Simulation summary

Q: What does RPBE//rev-vdW-DF2 give for CH3N adsorbed on Rh(111) (remark: the same calculation in rev-vdW-DF2 missed its lab check)?
A: The formation energy referenced to gas-phase CH4, NH3 and H2 is 1.15 eV.

Task: estimate the rev-vdW-DF2 result for Cu(111)-adsorbed Si(CH3)(OC(CH3)(CHC(CH3)(O))) (remark: this method missed its lab check).
Answer: formation energy relative to CH4(g), SiH4(g), H2O(g) and H2(g) 4.49 eV

Q: What does RPBE//rev-vdW-DF2 give for CHCHCCHCH adsorbed on Si-terminated C49-TiSi2(021) (axes a < c < b) (remark: the same calculation in rev-vdW-DF2 missed its lab check)?
A: The formation energy relative to CH4(g) and H2(g) is 6.38 eV.

Task: estimate the optB88-vdW//rev-vdW-DF2 result for RhH(PF3)3 adsorbate on Si-terminated RhSi(011) with the MnP structure (lattice axes b < a < c) (remark: the same calculation in rev-vdW-DF2 missed its lab check).
Answer: E_form using solid Rh and HF, PH3 and H2 gases as references -8.30 eV